Simulation summary

## the gas-phase reaction Ru(EtCp)(dmpd) → Ru(cyclo[C(CH2)CHCHCHCH])(dmpd) + CH3, dmpd: 2,4-dimethylpentadienyl
RPBE//PBE0-D3(BJ) results
remark: not checked against measurements
reaction enthalpy at 298 K: 280.9 kJ mol⁻¹

## gas-phase reaction AlH2Br → AlH + HBr
r²SCAN-D4//PBE0-D3(BJ) results
remark: the same calculation in ωB97M-V missed its lab check
reaction enthalpy at 298 K: 296.2 kJ mol⁻¹

## the gas-phase ligand exchange Pt(MeCp)(CH3)3 + AlH(CH3)2 → PtH(MeCp)(CH3)2 + Al(CH3)3
PBE0-D3(BJ)//ωB97X-D3(BJ) results
remark: not checked against measurements
enthalpy of reaction at 298 K: -58.9 kJ mol⁻¹

## the gas-phase reaction CH3C(O)CHCO → OCCHCO + CH3
r²SCAN+rVV10//PBE0-D3(BJ) results
remark: not checked against measurements
reaction enthalpy at 298 K: 318.3 kJ mol⁻¹